compound & space group & case & theory & remark & result \\
\hline
amorphous In-Ga oxide (In:Ga = 1:1) & - & O atom (bonded to 3 In and 1 Ga at 2.06 to 2.22 Å), defect-free, quenched sample 4 & HSE06 on r²SCAN geometries & such values missed their lab check; a learned potential made the glass & C_Q (e²qQ/h) of ¹⁷O 1.80 MHz \\
titanium–krypton neutral-atom pair in isolation & - & energetically most favorable electronic state identified & scalar-relativistic r²SCAN & - & highest occupied molecular orbital (HOMO) energy at r = 0.25 Å -1.91 eV; highest occupied molecular orbital (HOMO) energy at r = 0.3 Å -2.82 eV; highest occupied molecular orbital (HOMO) energy at r = 0.35 Å -3.18 eV; highest occupied molecular orbital (HOMO) energy at r = 0.4 Å -3.88 eV; highest occupied molecular orbital (HOMO) energy at r = 0.45 Å -3.82 eV; highest occupied molecular orbital (HOMO) energy at r = 0.5 Å -3.74 eV \\
H₂ adsorbed on Si(111)-(1×1)-H with monolayer H termination of the top Si atoms & - & molecular adsorbate, areal density 0.87 nm⁻² & HSE06-D3//r²SCAN+rVV10 & not checked against measurements & Ead (negative values indicate attraction to the surface) -0.04 eV \\
gas-phase reaction WF5(OH) → WF5 + OH & - & - & PBE0-D3(BJ) & not checked against measurements & bond dissociation enthalpy (BDE) at 298 K 394.8 kJ/mol; reaction entropy ΔSr (298 K, 1 bar) 166 J/(mol K) \\
solid Ga2(C11H24Te2)Cl6 (C11H24Te2 has SMILES CC(C)(C)[Te]CCC[Te]C(C)(C)C) & - & crystal of discrete molecules packed in P1̄, 2 f.u. in the primitive cell & rev-vdW-DF2 & this method missed its lab check on differences between like compounds; melting and decomposition are ignored; this method overstates metal-organics' vapor pressures, on average over tenfold; this functional's sublimation energies depend on the pseudopotentials & log₁₀[p_vap(25 °C)/Pa] -14.8; log₁₀[p_vap(275 °C)/Pa] 0.3; log₁₀[p_vap(325 °C)/Pa] 1.8; log₁₀[p_vap(375 °C)/Pa] 3.1; sublimation temperature at 1 Torr vapor pressure 609 K \\
non-crystalline In-Zn oxide of metal composition In:Zn = 1:3 & - & O atom (bonded to 1 In and 3 Zn; 2.92 Å from the defect) at an O vacancy holding two H (charge 0; as two H on metals; the missing O was bonded to 3 In and 1 Zn; nearest metals In at 2.1 Å, Zn at 2.1 Å, In at 2.2 Å, In at 2.6 Å and Zn at 2.9 Å) & r2SCAN & such values missed their lab check; a learned potential made the glass & C_Q (e²qQ/h) of ¹⁷O 2.50 MHz; quadrupole asymmetry parameter η 0.81 \\
gaseous HfF4(SMe2) & - & name: (dimethyl sulfide)tetrafluorohafnium & binary-encounter-Bethe (BEB) theory on Hartree-Fock orbitals with an ωB97M-V threshold & not checked against measurements; Hartree-Fock's electronic state may differ from DFT's & electron-impact TICS at 100 eV 14.9 Å²; electron-impact TICS at 200 eV 12.9 Å²; electron-impact TICS at 500 eV 8.15 Å²; electron-impact TICS at 1000 eV 5.10 Å² \\
RuCpEt(CO)2 adsorbed on hydroxylated monoclinic ZrO2(-111), with 4.5 bridging OH per nm² & - & coverage 0.75 per nm², intact & r²SCAN+rVV10 & - & E_def(surface) 0.11 eV; energy cost of distorting the adsorbate from its free geometry to its adsorbed geometry 0.04 eV; interaction energy of the deformed adsorbate and surface -1.15 eV; non-local van der Waals contribution to the adsorption energy -0.58 eV \\
monoclinic HfO₂ & P2₁/c, No. 14 & H–N defect pair (Hᵢ–Nᵢ), charge +1, spin 1/2, about C1 symmetry, nucleus: N with 1 H at 1.05 Å, 1 O at 1.35 Å and 4 Hf at 2.18 to 2.83 Å, part of the defect and with the most spin & PBEsol on HSE06 geometries & this charge is never the stable one & ¹⁴N Fermi contact hyperfine constant 18.9 MHz; axial part b of the ¹⁴N hyperfine interaction (A∥ = a_iso + 2b) 33.1 MHz; site spin magnetisation (Voronoi-cell integration) 0.546 electrons \\
C at the [1̄11] Σ13 (431) symmetric tilt grain boundary in bcc Mo & - & 1.01 nm² per solute atom & r2SCAN & only its sign was checked against measurements & Rice-Wang embrittlement energy per solute atom, signed negative for embrittlers and positive for cohesion enhancers, solute at its lowest-energy site on either fracture surface 0.17 eV; ΔW_sep per unit area with the solute on its preferred fracture surface, at the most stable site 0.03 J/m² \\
zinc-blende GaAs & F-43m & Fe on Ga's site & r2SCAN & - & Bader charge of the Fe atom in charge state 0 0.85 e; Bader charge of the Fe atom in charge state -1 0.73 e \\
Ge & Fd3̄m, No. 227 & Cl interstitial at the 90° Shockley partial dislocation, Burgers vector 1/6⟨112⟩, line along ⟨110⟩, glide plane (111), core structure: glide set, with the double-period reconstruction, one defect per 16.1 Å of line & HSE06 on r²SCAN geometries & not checked against measurements; an electronic state is unsure & ground-state charge of the core-segregated defect with EF at the middle of the band gap -1 e; most stable charge state in the bulk with the Fermi level at mid-gap 1 e; +1/-1 charge-state transition energy at the dislocation core, referenced to the bulk valence band edge 0.35 eV \\
4H-SiC & - & Co atom occupying a Si lattice site, 4H polytype, charge -2, spin 3/2, on the hexagonal site of Si, about C3v symmetry, nucleus: C with 3 Si at 1.82 to 1.83 Å and 1 Co at 2.02 Å, 2.02 Å from the atom with the most spin, mean of 3 alike & HSE06 & - & smallest-magnitude principal component of the carbon-13 HFC tensor -2.43 MHz; middle principal component of the carbon-13 HFC tensor (ordered by magnitude) -2.51 MHz; ¹³C hyperfine tensor eigenvalue with the largest absolute value 3.40 MHz; part of the ¹³C hyperfine constant a_iso due to core-electron spin polarization -1.30 MHz \\
clean GaP (110) & - & reaction Be (adatom) + Ga (top layer) → Be (top layer) + Ga (adatom) (an adatom's exchange into the top layer), 1.25 nm² surface cell & HSE06-D3(BJ)//r²SCAN+rVV10 & not checked against measurements & E_rxn -0.91 eV \\
bare (0001) surface of α-Al₂O₃ & - & C atom (in C5H5; bonded to H and 2 C, and to Al of the surface) of reacted ZrCp(NMe2)3 (split into C6H18N3Zr (on Al and O) and C5H5 (on Al)), at a coverage of 0.73/nm² & r²SCAN ΔSCF on r²SCAN+rVV10 geometries & not checked against measurements; other products may be lower & core-level C 1s binding-energy shift (relative to C bonded to H, 2 C and Zr in gaseous ZrCp(NMe2)3) -1.61 eV; initial-state part of the C 1s shift (relative to C bonded to H, 2 C and Zr in gaseous ZrCp(NMe2)3) -1.06 eV; final-state (screening) part of the C 1s shift (relative to C bonded to H, 2 C and Zr in gaseous ZrCp(NMe2)3) -0.55 eV \\
a-InGaZnO₄ (low density, 5.24 g/cc) & - & Ga atom (bonded to 4 O; 3.61 Å from the defect) at an O vacancy (charge 0; the missing O was bonded to 1 Ga and 2 Zn; nearest metals Zn at 1.4 Å, Zn at 1.6 Å, Ga at 1.6 Å, Zn at 3.5 Å and Ga at 3.6 Å) & LAK on r²SCAN geometries & such values missed their lab check; a learned potential made the glass; the sign means little, as η is near 1 & nuclear quadrupole coupling constant C_Q of ⁷¹Ga 19.7 MHz \\